First-principles data

Calculations on a Si atom (bonded to 3 Si at 2.35 to 2.36 Å; 0.0 Å from the defect's centre; 0.7 Å into the Si from the interface) at a Si dangling bond (backed by three Si, a centre of the Pb family) (charge -1; 0.7 Å into the Si from the interface) in a stack of Si(111) with an overlayer of SiO2 with PBEsol ΔSCF on HSE06 geometries (remark: atoms' shifts narrowly missed their lab check; one small model of the interface; the frozen core made Si's shifts 12% too large in test molecules) yield a Si 2p BE shift vs. the same atom without the defect of -1.25 eV, a contribution of initial-state effects to the silicon 2p XPS shift compared with the same atom without the defect of -0.98 eV and a final-state relaxation contribution to the Si 2p BE shift vs. the same atom with no defect of -0.27 eV.
Calculations on a Si atom (bonded to 4 C at 1.73 to 1.95 Å; 2.8 Å from the defect's centre; 3.7 Å into the 4H-SiC from the interface at the Si face (0001) of 4H-SiC) at a Si vacancy (charge +2; 5.8 Å into the 4H-SiC from the interface at the Si face (0001) of 4H-SiC) in a stack of 4H-SiC with SiO2 films on its polar faces with PBEsol ΔSCF on HSE06 geometries (remark: atoms' shifts narrowly missed their lab check; one small model of the interface; atoms move off their sites; the frozen core made Si's shifts 12% too large in test molecules) yield a Si 2p BE shift vs. the same atom without the defect of 1.07 eV, a contribution of initial-state effects to the silicon 2p XPS shift compared with the same atom without the defect of 1.24 eV and a final-state relaxation contribution to the Si 2p BE shift vs. the same atom with no defect of -0.17 eV.